r2SCAN gives monoclinic KLi2VSi4O12 (C2, no. 5) a density of 2.93 g/cm³, an energy above competing phases of -16 meV/atom and a cohesive energy of 5.91 eV/atom.
r2SCAN gives the (3 1 0) facet of cubic intermetallic Ni5Zn8 (I-43m, no. 217) (no spin) a work function of 4.39 eV.
r2SCAN predicts that the (1 1 1) facet of tetragonal intermetallic MnGaAl2 (I4/mmm, no. 139) has a work function of 4.24 eV.
r2SCAN predicts that Sr5NiPt2Zn2 (Cmcm) has a shear modulus of 19 GPa and a Young's modulus of 48 GPa.
DD-RSH-CAM with spin-orbit coupling gives triclinic SrGa2(SeO3)4 (P-1, no. 2) a calculated band gap of 7.36 eV.
r2SCAN predicts that the (2 1 0) facet of cubic cobalt iridium phosphide CoIrP (F-43m, no. 216) (slab: large) has an adsorption energy of H2O by r2SCAN of -0.76 eV, an adsorption energy of NH3 by r2SCAN of -1.35 eV and an adsorption energy of H2O less that of NH3 by r2SCAN of 0.60 eV.
r2SCAN predicts that the (1 1 1) facet of tetragonal hafnium titanium silicide Hf2TiSi2 (P4/mbm, no. 127) has a work function of 4.22 eV.
r²SCAN+D4 predicts that TaNb8C3P5SBr (P3m1) has a volume of 15.1 Å³ per atom.